First-principles data

According to r2SCAN+rVV10, the reaction SnH2* → SnH* + H* (decomposition of an adsorbed fragment; the group's H moves to a surface Ge atom that is two bonds from its site) bridging the two atoms of one dimer (Ge and Ge) on Ge(001)-(2×1), bare except at the reaction site (2.56 nm² cell) has a H-Ge distance at the transition state (a bond that the reaction forms) of 2.03 Å, a Sn-H distance at the transition state (a bond that the reaction breaks) of 1.87 Å and a lower bound on the transition state's imaginary frequency of 87 cm-1.